First-principles data

When AlZrF7 (#14) is calculated with r2SCAN meta-GGA, the calculated density is 4.00 g/cm3, the energy above the lowest-energy combination of other phases is 7 meV atom⁻¹ and the cohesive energy is 5.67 eV atom⁻¹. We ran HSE06 hybrid DFT on NdAgCl4 (P-1) (remark: 4f levels left out) and found that its theoretical direct band gap is 4.86 eV. When the (0 1 0) facet of GdYFe2O6 (#26) is calculated with r2SCAN meta-GGA, the surface energy σ is 1.38 J/m2. We ran r2SCAN meta-GGA on Rb2LiLaH6 (Fm-3m) and found that its volume is 18.3 Å3/atom. We ran r2SCAN meta-GGA on the (1 5 1) facet of Co4Ni5Al (#65) and found that its surface energy σ is 2.21 J/m2. When KSc3Zr2S6 (#166) is calculated with a learned potential, on slabs that it relaxed and DFT didn't, the average surface energy of the equilibrium crystal shape from slabs relaxed with a machine-learned potential rather than DFT is 0.78 J/m2, the area fraction of the dominant facet family in the Wulff shape (MLIP-relaxed slabs, no DFT relaxation) is 60 %, the flatness of the equilibrium crystal shape from slabs relaxed with a machine-learning potential rather than DFT is 1.28, the equilibrium crystal shape (ECS) elongation from MLFF-relaxed slabs without DFT relaxation is 1 and the sphericity of the equilibrium crystal shape from slabs relaxed with a machine-learning potential rather than DFT is 0.84. When an isolated Cu solute atom in Ti4WC4N (#12) is calculated with r2SCAN meta-GGA, the enthalpy of solution of Cu is 2.81 eV, the heat of solution of copper at its solubility limit is 2.81 eV, the ΔV_rel(Cu) is 8.9 Å³ and the solution enthalpy difference (at saturation minus from the element) is 0.00 eV. When Ag8Cd3MnSn4Te12SeS3 (#6) is calculated with HSE06 hybrid DFT, the theoretical band gap is 0.68 eV. When Lu2TeSI2 (#11) is calculated with HSE06 hybrid DFT, the net magnetic moment μ is 0.00 μB/atom. When ScInAl2O6 (#11) is calculated with r2SCAN meta-GGA, the volume is 9.5 Å3/atom. When the point defect V_O⁰ in Co2MnSc6O12 (#141) (O-rich) is calculated with r2SCAN+U+rVV10, the formation energy E_f is 6.75 eV. We ran r2SCAN meta-GGA on the (0001) surface of Hf2Sb2N (P-3m1) (remark: on (0001), next to Hf and Sb) and found that its r2SCAN H2(g) dissociative chemisorption barrier is 2.57 eV and its H2 dissociation TS energy (r2SCAN) is 2.57 eV. When Hf5O9S (#2) is calculated with HSE06 hybrid DFT, the theoretical direct band gap is 2.47 eV. When the point defect Cu_i in Li8PbHg4Sn3Te16 (#6) is calculated with r2SCAN+rVV10, the Cu-induced change in net cell magnetic moment (one atom added) is 0.00 Bohr magnetons. When Ti4Nb2CdB10O2 (P-6m2) is calculated with r2SCAN meta-GGA, the bulk modulus is 176 GPa. When ScRuCuTe (#216) is calculated with r2SCAN+rVV10, the net magnetic moment μ is 0.00 μB/atom.